{"formula": "Ru5Rh", "sg": "Cm", "xc": "r2SCAN meta-GGA", "stiffness matrix element C46 [GPa]": 9.0}
{"formula": "BaMg2Zn2", "sg": "C2/m, monoclinic", "xc": "r2SCAN meta-GGA", "stiffness matrix element C11 [GPa]": 34.9, "stiffness matrix element C12 [GPa]": 23.0, "stiffness matrix element C13 [GPa]": 15.6, "stiffness matrix element C22 [GPa]": 39.8, "stiffness matrix element C23 [GPa]": 22.2, "stiffness matrix element C33 [GPa]": 66.6}
{"formula": "Ti2FeCoRh2Al2", "sg": "P-4m2, tetragonal", "xc": "r2SCAN meta-GGA", "stiffness matrix element C11 [GPa]": 365, "stiffness matrix element C12 [GPa]": 109, "stiffness matrix element C13 [GPa]": 131, "stiffness matrix element C33 [GPa]": 342, "stiffness matrix element C44 [GPa]": 129, "stiffness matrix element C66 [GPa]": 105}
{"formula": "Ba2LaAl2As4", "sg": "C2/m, monoclinic", "xc": "r²SCAN+rVV10", "stiffness matrix element C46 [GPa]": -1.8}
{"formula": "C12H19NO4", "sg": "P21, monoclinic", "xc": "r²SCAN+rVV10", "stiffness matrix element C46 [GPa]": -0.5}
{"formula": "Bi3IrO7", "sg": "P-1, triclinic", "xc": "r2SCAN meta-GGA", "stiffness matrix element C11 [GPa]": 173, "stiffness matrix element C12 [GPa]": 43.3, "stiffness matrix element C13 [GPa]": 64.2, "stiffness matrix element C22 [GPa]": 134, "stiffness matrix element C23 [GPa]": 56.9, "stiffness matrix element C33 [GPa]": 228}
{"formula": "C16H22CdN4O8", "sg": "P-1, triclinic", "xc": "r²SCAN+rVV10", "stiffness matrix element C44 [GPa]": 11.7, "stiffness matrix element C55 [GPa]": 3.1, "stiffness matrix element C66 [GPa]": 13.3, "stiffness matrix element C14 [GPa]": 2.1, "stiffness matrix element C15 [GPa]": -2.0, "stiffness matrix element C16 [GPa]": -0.3}
{"formula": "HgMo6S8", "sg": "R-3", "xc": "r2SCAN meta-GGA", "stiffness matrix element C11 [GPa]": 80.4, "stiffness matrix element C12 [GPa]": 45.1, "stiffness matrix element C13 [GPa]": 55.0, "stiffness matrix element C33 [GPa]": 232, "stiffness matrix element C44 [GPa]": 37.0, "stiffness matrix element C14 [GPa]": 14.0}
{"formula": "Ru2CrSb", "sg": "Fm-3m, cubic", "xc": "r2SCAN meta-GGA", "stiffness matrix element C11 [GPa]": 295, "stiffness matrix element C12 [GPa]": 176, "stiffness matrix element C44 [GPa]": 137}
{"formula": "Ca2Pd3Bi2", "sg": "C2/m, monoclinic", "xc": "r2SCAN meta-GGA", "stiffness matrix element C46 [GPa]": 3.2}
{"formula": "Ti2TaO6", "sg": "C2/m, monoclinic", "xc": "r²SCAN+U", "stiffness matrix element C46 [GPa]": 8.5}
{"formula": "Ta2CSe2", "sg": "R-3m", "xc": "r²SCAN+rVV10", "stiffness matrix element C11 [GPa]": 271, "stiffness matrix element C12 [GPa]": 54.0, "stiffness matrix element C13 [GPa]": 19.8, "stiffness matrix element C33 [GPa]": 57.7, "stiffness matrix element C44 [GPa]": 10.4, "stiffness matrix element C14 [GPa]": -4.1}
{"formula": "La2B4O9", "sg": "P-1, triclinic", "xc": "r2SCAN meta-GGA", "stiffness matrix element C24 [GPa]": -28.0, "stiffness matrix element C25 [GPa]": 1.4, "stiffness matrix element C26 [GPa]": -6.2, "stiffness matrix element C34 [GPa]": -12.5, "stiffness matrix element C35 [GPa]": -4.2, "stiffness matrix element C36 [GPa]": -8.9}
{"formula": "RbSb", "sg": "P21/c, monoclinic", "xc": "r²SCAN+rVV10", "stiffness matrix element C44 [GPa]": 7.4, "stiffness matrix element C55 [GPa]": 7.5, "stiffness matrix element C66 [GPa]": 3.7, "stiffness matrix element C15 [GPa]": 4.5, "stiffness matrix element C25 [GPa]": -2.3, "stiffness matrix element C35 [GPa]": -4.2}
{"formula": "YNi4Pt", "sg": "Cmmm, orthorhombic", "xc": "r2SCAN meta-GGA", "stiffness matrix element C11 [GPa]": 265, "stiffness matrix element C12 [GPa]": 127, "stiffness matrix element C13 [GPa]": 110, "stiffness matrix element C22 [GPa]": 280, "stiffness matrix element C23 [GPa]": 110, "stiffness matrix element C33 [GPa]": 330}
{"formula": "Zr2Ni2GaBi", "sg": "I-42d, tetragonal", "xc": "r2SCAN meta-GGA", "stiffness matrix element C11 [GPa]": 238, "stiffness matrix element C12 [GPa]": 73.0, "stiffness matrix element C13 [GPa]": 70.7, "stiffness matrix element C33 [GPa]": 235, "stiffness matrix element C44 [GPa]": 68.9, "stiffness matrix element C66 [GPa]": 69.9}
{"formula": "NbWSeS3", "sg": "Pm, monoclinic", "xc": "r²SCAN+rVV10", "stiffness matrix element C44 [GPa]": 13.1, "stiffness matrix element C55 [GPa]": 13.6, "stiffness matrix element C66 [GPa]": 75.0, "stiffness matrix element C15 [GPa]": -3.7, "stiffness matrix element C25 [GPa]": 3.3, "stiffness matrix element C35 [GPa]": -0.2}
{"formula": "SrGeTeO6", "sg": "P312, trigonal", "xc": "r2SCAN meta-GGA", "stiffness matrix element C11 [GPa]": 260, "stiffness matrix element C12 [GPa]": 111, "stiffness matrix element C13 [GPa]": 55.7, "stiffness matrix element C33 [GPa]": 129, "stiffness matrix element C44 [GPa]": 45.2, "stiffness matrix element C15 [GPa]": -19.9}
{"formula": "Sr3Ag3Ga8", "sg": "Immm, orthorhombic", "xc": "r2SCAN meta-GGA", "stiffness matrix element C44 [GPa]": 43.9, "stiffness matrix element C55 [GPa]": 28.8, "stiffness matrix element C66 [GPa]": 53.4}
{"formula": "TaMoTe4", "sg": "Pmn21, orthorhombic", "xc": "r²SCAN+rVV10", "stiffness matrix element C44 [GPa]": 3.4, "stiffness matrix element C55 [GPa]": 25.3, "stiffness matrix element C66 [GPa]": 45.5}
{"formula": "Pd5Pt", "sg": "Cmmm, orthorhombic", "xc": "r2SCAN meta-GGA", "stiffness matrix element C11 [GPa]": 241, "stiffness matrix element C12 [GPa]": 169, "stiffness matrix element C13 [GPa]": 176, "stiffness matrix element C22 [GPa]": 241, "stiffness matrix element C23 [GPa]": 172, "stiffness matrix element C33 [GPa]": 244}
{"formula": "CaY4Au5", "sg": "P4/mmm", "xc": "r2SCAN meta-GGA", "stiffness matrix element C11 [GPa]": 125, "stiffness matrix element C12 [GPa]": 61.5, "stiffness matrix element C13 [GPa]": 61.1, "stiffness matrix element C33 [GPa]": 124, "stiffness matrix element C44 [GPa]": 29.5, "stiffness matrix element C66 [GPa]": 32.8}
{"formula": "W2CoP3", "sg": "C2/m, monoclinic", "xc": "r2SCAN meta-GGA", "stiffness matrix element C44 [GPa]": 120, "stiffness matrix element C55 [GPa]": 84.5, "stiffness matrix element C66 [GPa]": 155, "stiffness matrix element C15 [GPa]": 51.4, "stiffness matrix element C25 [GPa]": 5.4, "stiffness matrix element C35 [GPa]": -7.7}
{"formula": "Y2Ni4IrGe3", "sg": "P-4m2, tetragonal", "xc": "r2SCAN meta-GGA", "stiffness matrix element C11 [GPa]": 199, "stiffness matrix element C12 [GPa]": 95.3, "stiffness matrix element C13 [GPa]": 137, "stiffness matrix element C33 [GPa]": 201, "stiffness matrix element C44 [GPa]": 50.6, "stiffness matrix element C66 [GPa]": 43.8}